Relaxed structures from a DFT study of SiF adsorbed on Si-terminated tetragonal WSi2(112) precovered with 4.8 Cl per nm²

They can include metastable forms and reference structures, such as a clean host or a free molecule. Learned potentials proposed many of the starting structures, and made any amorphous part.

A slab (Cl6FSi61W24), relaxed in rev-vdW-DF2 with the first 48 atoms held:
92
Lattice="12.8777 0 0 -3.2607 9.6582 0 0 0 25" pbc="T T F"
Si 3.079 3.092 6
Si 9.518 3.092 6
Si -0.154 6.311 6
Si 6.285 6.311 6
Si 3.051 9.531 6
Si 9.49 9.531 6
Si 5.51 2.3 6.67
Si 11.949 2.3 6.67
Si 2.276 5.519 6.67
Si 8.715 5.519 6.67
Si -0.957 8.739 6.67
Si 5.482 8.739 6.67
W 1.479 1.485 7.322
W 7.918 1.485 7.322
W 4.685 4.705 7.322
W 11.124 4.705 7.322
W 1.451 7.924 7.322
W 7.89 7.924 7.322
Si 3.887 0.671 7.973
Si 10.326 0.671 7.973
Si 0.654 3.89 7.973
Si 7.093 3.89 7.973
Si 3.86 7.109 7.973
Si 10.299 7.109 7.973
Si 3.085 3.098 8.643
Si 9.524 3.098 8.643
Si -0.148 6.317 8.643
Si 6.29 6.317 8.643
Si 3.057 9.537 8.643
Si 9.496 9.537 8.643
W 5.493 2.283 9.294
W 11.932 2.283 9.294
W 2.26 5.503 9.294
W 8.699 5.503 9.294
W -0.973 8.722 9.294
W 5.465 8.722 9.294
Si 1.462 1.468 9.946
Si 7.901 1.468 9.946
Si 4.668 4.688 9.946
Si 11.107 4.688 9.946
Si 1.435 7.907 9.946
Si 7.874 7.907 9.946
Si 3.893 0.676 10.616
Si 10.332 0.676 10.616
Si 0.66 3.896 10.616
Si 7.099 3.896 10.616
Si 3.866 7.115 10.616
Si 10.304 7.115 10.616
W 3.078 3.097 11.265
W 9.528 3.083 11.272
W -0.167 6.318 11.276
W 6.29 6.312 11.274
W 3.059 9.538 11.256
W 9.486 9.53 11.297
Si 5.511 2.303 11.883
Si 11.931 2.308 11.899
Si 2.278 5.521 11.881
Si 8.71 5.493 11.899
Si -0.955 8.731 11.89
Si 5.464 8.73 11.896
Si 7.886 7.894 12.386
Si 1.515 1.523 12.704
Si 7.884 1.465 12.766
Si 4.645 4.672 12.779
Si 11.104 4.681 12.782
Si 1.42 7.882 12.784
W 3.913 0.698 13.146
W 10.379 0.612 13.219
W 0.676 3.935 13.154
W 7.116 3.912 13.159
W 3.884 7.127 13.152
W 10.259 7.158 13.211
Si 9.516 2.964 13.882
Si 3.035 3.067 13.897
Si -0.201 6.283 13.904
Si 6.243 6.268 13.938
Si 2.951 9.516 13.853
Si 9.598 9.605 13.863
Si -0.685 2.284 14.536
Si 5.476 2.472 14.506
Si 9.023 5.273 14.53
Si 2.335 5.597 14.505
Si -0.802 8.761 14.52
Si 5.249 8.989 14.526
Si 7.904 8.045 14.736
F 8.063 8.099 16.338
Cl 12.059 2.224 16.61
Cl 5.437 2.383 16.587
Cl 9.108 5.118 16.608
Cl 2.289 5.542 16.589
Cl -0.902 8.73 16.599
Cl 5.055 9.1 16.601

A slab (Cl6FSi61W24), relaxed in rev-vdW-DF2 with the first 48 atoms held:
92
Lattice="12.8777 0 0 -3.2607 9.6582 0 0 0 25" pbc="T T F"
Si 3.079 3.092 6
Si 9.518 3.092 6
Si -0.154 6.311 6
Si 6.285 6.311 6
Si 3.051 9.531 6
Si 9.49 9.531 6
Si 5.51 2.3 6.67
Si 11.949 2.3 6.67
Si 2.276 5.519 6.67
Si 8.715 5.519 6.67
Si -0.957 8.739 6.67
Si 5.482 8.739 6.67
W 1.479 1.485 7.322
W 7.918 1.485 7.322
W 4.685 4.705 7.322
W 11.124 4.705 7.322
W 1.451 7.924 7.322
W 7.89 7.924 7.322
Si 3.887 0.671 7.973
Si 10.326 0.671 7.973
Si 0.654 3.89 7.973
Si 7.093 3.89 7.973
Si 3.86 7.109 7.973
Si 10.299 7.109 7.973
Si 3.085 3.098 8.643
Si 9.524 3.098 8.643
Si -0.148 6.317 8.643
Si 6.29 6.317 8.643
Si 3.057 9.537 8.643
Si 9.496 9.537 8.643
W 5.493 2.283 9.294
W 11.932 2.283 9.294
W 2.26 5.503 9.294
W 8.699 5.503 9.294
W -0.973 8.722 9.294
W 5.465 8.722 9.294
Si 1.462 1.468 9.946
Si 7.901 1.468 9.946
Si 4.668 4.688 9.946
Si 11.107 4.688 9.946
Si 1.435 7.907 9.946
Si 7.874 7.907 9.946
Si 3.893 0.676 10.616
Si 10.332 0.676 10.616
Si 0.66 3.896 10.616
Si 7.099 3.896 10.616
Si 3.866 7.115 10.616
Si 10.304 7.115 10.616
W 3.094 3.075 11.32
W 9.514 3.095 11.279
W -0.164 6.325 11.256
W 6.282 6.306 11.256
W 3.052 9.538 11.278
W 9.494 9.528 11.258
Si 11.945 2.311 11.869
Si 2.287 5.522 11.871
Si -0.988 8.729 11.886
Si 5.487 8.732 11.876
Si 5.482 2.275 12.007
Si 8.718 5.517 12.006
Si 1.451 1.468 12.746
Si 7.962 1.471 12.653
Si 11.099 4.707 12.739
Si 1.419 7.909 12.725
Si 4.684 4.697 12.771
Si 7.876 7.876 12.75
W 10.352 0.674 13.139
W 0.659 3.922 13.124
W 7.118 3.91 13.148
W 3.869 7.153 13.146
W 3.865 0.64 13.217
W 10.346 7.169 13.191
Si -0.179 6.261 13.83
Si 9.464 9.504 13.836
Si 9.655 2.995 13.873
Si 2.95 3.239 13.91
Si 6.248 6.266 13.855
Si 3.005 9.465 13.91
Si -0.677 2.203 14.489
Si 2.175 5.769 14.5
Si 5.704 8.632 14.494
Si -0.835 8.682 14.507
Si 6.122 2.131 14.62
Si 8.332 4.558 15.126
Si 4.014 1.799 15.415
Cl 9.528 6.352 15.48
Cl -0.725 2.208 16.577
Cl 2.158 5.694 16.588
Cl -0.926 8.489 16.587
Cl 5.657 8.64 16.587
F 3.393 1.768 16.892
Cl 8.092 3.988 17.095

A slab (Cl6FSi61W24), relaxed in rev-vdW-DF2 with the first 48 atoms held:
92
Lattice="12.8777 0 0 -3.2607 9.6582 0 0 0 25" pbc="T T F"
Si 3.079 3.092 6
Si 9.518 3.092 6
Si -0.154 6.311 6
Si 6.285 6.311 6
Si 3.051 9.531 6
Si 9.49 9.531 6
Si 5.51 2.3 6.67
Si 11.949 2.3 6.67
Si 2.276 5.519 6.67
Si 8.715 5.519 6.67
Si -0.957 8.739 6.67
Si 5.482 8.739 6.67
W 1.479 1.485 7.322
W 7.918 1.485 7.322
W 4.685 4.705 7.322
W 11.124 4.705 7.322
W 1.451 7.924 7.322
W 7.89 7.924 7.322
Si 3.887 0.671 7.973
Si 10.326 0.671 7.973
Si 0.654 3.89 7.973
Si 7.093 3.89 7.973
Si 3.86 7.109 7.973
Si 10.299 7.109 7.973
Si 3.085 3.098 8.643
Si 9.524 3.098 8.643
Si -0.148 6.317 8.643
Si 6.29 6.317 8.643
Si 3.057 9.537 8.643
Si 9.496 9.537 8.643
W 5.493 2.283 9.294
W 11.932 2.283 9.294
W 2.26 5.503 9.294
W 8.699 5.503 9.294
W -0.973 8.722 9.294
W 5.465 8.722 9.294
Si 1.462 1.468 9.946
Si 7.901 1.468 9.946
Si 4.668 4.688 9.946
Si 11.107 4.688 9.946
Si 1.435 7.907 9.946
Si 7.874 7.907 9.946
Si 3.893 0.676 10.616
Si 10.332 0.676 10.616
Si 0.66 3.896 10.616
Si 7.099 3.896 10.616
Si 3.866 7.115 10.616
Si 10.304 7.115 10.616
W 3.089 3.086 11.282
W 9.526 3.094 11.255
W -0.148 6.312 11.253
W 6.284 6.321 11.252
W 3.052 9.54 11.277
W 9.484 9.538 11.257
Si 11.95 2.299 11.874
Si 2.295 5.516 11.876
Si 8.723 5.529 11.864
Si -0.978 8.727 11.874
Si 5.47 8.752 11.879
Si 5.49 2.294 12.037
Si 1.436 1.467 12.792
Si 7.903 1.465 12.766
Si 4.696 4.68 12.801
Si 11.109 4.685 12.773
Si 1.421 7.891 12.761
Si 7.861 7.891 12.779
W 10.345 0.69 13.15
W 0.673 3.91 13.141
W 10.314 7.131 13.129
W 3.839 0.624 13.158
W 7.198 3.959 13.155
W 3.875 7.15 13.156
Si 3.02 3.146 13.883
Si 9.554 3.061 13.855
Si 6.252 6.25 13.861
Si -0.207 6.275 13.853
Si 3.009 9.522 13.908
Si 9.445 9.495 13.861
Si 12.003 2.355 14.491
Si 8.837 5.57 14.482
Si 2.217 5.688 14.49
Si 5.71 8.636 14.5
Si -0.962 8.759 14.501
Si 6.685 2.476 15.058
Si 4.521 1.689 15.255
Cl 12.012 2.321 16.574
Cl 2.224 5.646 16.576
Cl 8.822 5.635 16.561
Cl 5.712 8.507 16.581
Cl -1.075 8.588 16.574
F 3.958 1.532 16.754
Cl 7.841 2.18 16.759

A slab (Cl6Si60W24), relaxed in rev-vdW-DF2 with the first 48 atoms held:
90
Lattice="12.8777 0 0 -3.2607 9.6582 0 0 0 25" pbc="T T F"
Si 3.079 3.092 6
Si 9.518 3.092 6
Si -0.154 6.311 6
Si 6.285 6.311 6
Si 3.051 9.531 6
Si 9.49 9.531 6
Si 5.51 2.3 6.67
Si 11.949 2.3 6.67
Si 2.276 5.519 6.67
Si 8.715 5.519 6.67
Si -0.957 8.739 6.67
Si 5.482 8.739 6.67
W 1.479 1.485 7.322
W 7.918 1.485 7.322
W 4.685 4.705 7.322
W 11.124 4.705 7.322
W 1.451 7.924 7.322
W 7.89 7.924 7.322
Si 3.887 0.671 7.973
Si 10.326 0.671 7.973
Si 0.654 3.89 7.973
Si 7.093 3.89 7.973
Si 3.86 7.109 7.973
Si 10.299 7.109 7.973
Si 3.085 3.098 8.643
Si 9.524 3.098 8.643
Si -0.148 6.317 8.643
Si 6.29 6.317 8.643
Si 3.057 9.537 8.643
Si 9.496 9.537 8.643
W 5.493 2.283 9.294
W 11.932 2.283 9.294
W 2.26 5.503 9.294
W 8.699 5.503 9.294
W -0.973 8.722 9.294
W 5.465 8.722 9.294
Si 1.462 1.468 9.946
Si 7.901 1.468 9.946
Si 4.668 4.688 9.946
Si 11.107 4.688 9.946
Si 1.435 7.907 9.946
Si 7.874 7.907 9.946
Si 3.893 0.676 10.616
Si 10.332 0.676 10.616
Si 0.66 3.896 10.616
Si 7.099 3.896 10.616
Si 3.866 7.115 10.616
Si 10.304 7.115 10.616
W 3.083 3.098 11.256
W 9.522 3.097 11.257
W -0.15 6.317 11.256
W 6.288 6.317 11.256
W 3.055 9.536 11.256
W 9.494 9.536 11.256
Si 5.51 2.301 11.877
Si 11.948 2.302 11.877
Si 2.275 5.522 11.877
Si 8.715 5.521 11.877
Si -0.957 8.741 11.877
Si 5.481 8.742 11.877
Si 1.451 1.461 12.794
Si 7.892 1.461 12.796
Si 4.658 4.68 12.793
Si 11.097 4.681 12.795
Si 1.425 7.901 12.796
Si 7.864 7.9 12.792
W 3.907 0.694 13.146
W 10.347 0.693 13.145
W 0.675 3.913 13.146
W 7.114 3.912 13.146
W 3.88 7.132 13.146
W 10.319 7.132 13.145
Si 3.041 3.057 13.871
Si 9.482 3.059 13.872
Si -0.191 6.277 13.872
Si 6.247 6.276 13.87
Si 3.016 9.497 13.872
Si 9.452 9.495 13.872
Si 5.555 2.356 14.492
Si 11.999 2.351 14.492
Si 2.329 5.568 14.492
Si 8.756 5.58 14.492
Si -0.911 8.793 14.492
Si 5.536 8.787 14.492
Cl 5.521 2.339 16.576
Cl 11.983 2.316 16.576
Cl 2.308 5.538 16.576
Cl 8.721 5.565 16.576
Cl -0.94 8.771 16.576
Cl 5.516 8.755 16.577
